Formula	Theory	d_reactant(Hf-S), leaving ligand [Å]	Wiberg-Mayer bond order to the leaving group (total)	k_rel (relaxed force constant) of the bond undergoing dissociation [N/m]	sum of Bader atomic charges over the leaving ligand in the reactant [e]	Unrelaxed electronic dissociation energy [kJ mol⁻¹]
gas-phase reaction HfCl3(SMe) → HfCl3 + SMe	PBE0-D3(BJ)	2.370	1.12	237	-0.48	402